DFT results

| Crystal | Space group | Case | Functional | Remark | Result | measured |
|---|---|---|---|---|---|---|
| CsNi2As2 | #12 | - | r2SCAN | - | net magnetic moment μ 0.00 μB/atom | - |
| MgIn2GeN4 | Pmn21 | (110) surface | r2SCAN | - | surface energy per unit area 1.54 J m⁻² | - |
| SbTe16Se7O56 | Cm | - | HSE06+D3 | - | cell volume per atom 15.1 Å³ per atom | - |
| Sr2MgWO6 | #14 | - | r²SCAN+rVV10 | - | cell volume per atom 12.2 Å³ per atom | - |
| Ca8Y7Bi8ZrSe32 | C2/m | - | r2SCAN | - | maximum atomic magnetic moment μ_max 0.46 μ_B; J_s 0.00 T; ferromagnetic stabilization energy relative to the lowest competing magnetic order -7 meV per magnetic atom | - |
| hexagonal HfRuP (11-21) surface | - | - | the study of adsorption in HSE06 (starting from r²SCAN's structures) | - | E_ads(H) from HSE06 -1.117 eV | - |
| HfTa2N | #129 | compare: mixture | RPBE | - | GGA-RPBE atomic volume 15.58 Å³ per atom; energy of formation E_f at the RPBE level -0.706 eV/atom | - |
| Sc2Au2Sn (110) surface | #127 | - | r²SCAN+rVV10 | - | surface energy per unit area 1.48 J m⁻² | - |
| MnNi3Ga | #12 | - | r2SCAN | - | modulus of rigidity 73 GPa; Young's modulus E 193 GPa | - |
| Ta3Ge | #82 | - | r2SCAN | - | particle elongation (Gibbs–Wulff construction) 1.06; Wulff shape flatness 1; surface area fraction of the dominant form on the equilibrium crystal shape 28 %; average surface energy γ_avg of the Wulff particle 2.456 J m⁻²; 5 nm particle formation energy 0.019 eV/atom; sphericity of the equilibrium crystal shape 0.97 | - |
| SrV3O7 | #59 | - | r²SCAN+U | - | energy to create one oxygen vacancy on a crystal facet 5.16 eV | - |
| Sr2Pt10H | #35 | - | RPBE | −1.28 eV on another face | DFT-RPBE ΔΔE_ads(H − O) -0.62 eV | - |
| ordered CuTe0.75Se0.25 | #31 | - | r2SCAN | - | E_form -0.07 eV/atom | - |
| Chevrel phase LiMo6Se8 | R-3 | - | r2SCAN | - | compression modulus 42 GPa | - |
| PbCu2S2 | Pnma | (012) surface | r²SCAN+rVV10 | - | surface energy per unit area 0.59 J m⁻² | - |
| zinc-blende AlAs | F-43m | - | r²SCAN+D4 | - | compression modulus 78 GPa | bulk modulus 77 GPa (zincblende) |